Computed values

r2SCAN+rVV10 gives the reaction OH(surface) + HBr(g) → Br(surface) + H2O(g) on HfO2(-111) in the monoclinic phase, hydroxylated, with 2.3 atop and 2.3 bridge-site OH per nm² and 4.6 OH per nm² exchanged for Br (1.31 nm² surface cell) (remark: not checked against measurements) a mean ΔE_rxn from zero up to this coverage of -0.31 eV and an average ΔE of reaction over the coverage range from 3.1 per nm² to the present coverage of 0.03 eV.